| compound | symmetry | system | functional | remark | result |
|---|---|---|---|---|---|
| tin niobium oxide (SnNb3O6) | P6_3/mcm | - | r2SCAN | - | dNN(Nb–O) 2.09 angstrom; dNN(Sn–O) 2.54 angstrom |
| MgTiIrGa | F-43m | - | r2SCAN | - | centre wavenumber of the strongest Raman band 214 cm⁻¹; percent area of the most intense Raman band 98; Raman efficiency (strongest line) 4100 ×10⁻⁹ per cm per sr; summed Raman efficiency ΣS_i (all peaks) 4200 ×10⁻⁹ per cm per sr; mean ε∞ 19.38 |
| strontium zinc sulfide (Sr2ZnS3) | Pnma | temperature: 300 K | r2SCAN | - | lattice thermal conductivity (kL) 2.0 W/(m K); phonon thermal conductivity of the isotopically pure crystal 2.1 W/(m K); lattice thermal conductivity at a grain size of 100 nm 1.6 W/(m K); phononic thermal diffusivity 1.2 mm²/s; volumetric heat capacity at constant volume 1.64 MJ/(m³ K); heat-capacity-weighted mean anharmonic linewidth relative to frequency (%) 2.0 |
| Sr2Cu2TeO6Br2 | P21/c | at 600 K | r2SCAN | - | median free path ℓ of the phonons that carry heat 2.3 nm; v_median of heat-carrying phonons 2.0 km s⁻¹; median phonon scattering time for heat-carrying modes 1.4 ps |
| FeMo3S4 | P-1 | at 600 K | r2SCAN | - | intragranular κ_lat along the a axis (grain size 100 nm) 0.73 W/(m K); phonon thermal conductivity in the b direction inside one 100 nm grain 0.86 W/(m K); single-grain lattice thermal conductivity κl (c axis, 100 nm grain) 0.81 W/(m K) |
| Ba3Rh2ZrO9 | P63/mmc | - | r2SCAN | - | ΔHf -2.47 eV per atom |
| copper cadmium gallium telluride (CuCd2GaTe4) | I-42m | - | HSE06 | - | ε∞ 8.23; refractive index n 2.87; refractive index anisotropy (Δn) 0.001; below-gap reflectance 0.233; electronic polarizability αe 41.3 Å³ per formula unit |
| Ba3SnSb2O9 | P-3m1 | - | r2SCAN | has imaginary modes | maximum imaginary frequency in the phonon spectrum (given as negative) -510 cm⁻¹ |